Calculations on Cd4Pb2SeS5 (P3m1) with HSE06@PBE yield a calculated band gap of 1.51 eV.
Calculations on InGa3Se2S2 (P3m1) (at 1.5 GPa) with PBE+D3(BJ) yield a lowest optical phonon at the zone centre (negative if imaginary) of 25.47 cm⁻¹.
Calculations on MgTi11Si8 (P4/m) with AM05 yield a density of states within about 0.4 eV of the Fermi level of 0.740 states/eV per atom.
With GGA-PBE, we obtain for Ga2AlSbAs2 (P3m1) (under uniaxial strain of -2% in the [11-20] direction) a lattice constant a of 4.183 Å, a lattice constant c of 10.28 Å, a density of 4.736 g/cm³, a mean distance to the nearest neighbour of 2.511 Å, a shortest distance from Sb to its first shell of neighbours of 2.611 Å and a longest distance from Sb to its first shell of neighbours of 2.681 Å.